Computed values

crystal  system  method  remark  result
O-vacancy defect with NH added, near the a-HfO2/a-InGa3Zn2O8 heterointerface  0.7 Å into the a-InGa3Zn2O8 from interface 1  HSE  one site in one model; a nearby site is lower; a lower state of another sort isn't counted; a lower structure may be missing; the passivant doesn't stay bonded at the defect; the defect moves or rebonds away from this site; includes a wider rearrangement of the stack; not checked against measurements  ΔE of passivation exchanging atoms with molecular N2 and H2 (negative means exothermic), E_F = midgap of amorphous InGa3Zn2O8 -2.74 eV; passivation reaction energy (negative if exothermic) from NH3, releasing H2, Fermi level at mid-gap of amorphous InGa3Zn2O8 -1.63 eV
Si dangling bond (backed by two O and one Si) with added NH2 near the interface of SiO2 on Si0.75Ge0.25(110) strained to Si  1.4 Å into the a-SiO2 from interface 1  r²SCAN  one site in one model; the site was built around H, so may be tight; a lower structure may be missing; not checked against measurements  ΔE_pass vs. N2 and H2 molecules, Fermi level at the Si0.75Ge0.25 midgap (exothermic < 0) -2.91 eV; reaction energy of passivation by NH3 with 1/2 H2 released (negative if exothermic), E_F at mid-gap of Si0.75Ge0.25 -1.92 eV
a Si dangling bond (backed by three Si) with added NH2 near the interface of nitrided SiO2 on Si(001)  1.4 Å into the Si from interface 1  HISS  one site in one model; the site was built around H, so may be tight; a lower structure may be missing; its depth differs with its charge; not checked against measurements  ΔE_pass vs. N2 and H2 molecules, Fermi level at the Si midgap (exothermic < 0) -2.46 eV; energy change on passivation by NH3, giving off 1/2 H2, with the Fermi level at the centre of the silicon band gap (negative if energy is released) -1.23 eV
O-vacancy defect with NH added, near the a-SiO2/a-InGaZnO4 heterointerface  0.3 Å into the a-SiO2 from interface 1  HSE  one site in one model; a nearby site is lower; a lower state of another sort isn't counted; the passivant doesn't stay bonded at the defect; includes a wider rearrangement of the stack; not checked against measurements  ΔE of passivation exchanging atoms with molecular N2 and H2 (negative means exothermic), E_F = midgap of amorphous InGaZnO4 -0.57 eV; passivation reaction energy (negative if exothermic) from NH3, releasing H2, Fermi level at mid-gap of amorphous InGaZnO4 0.55 eV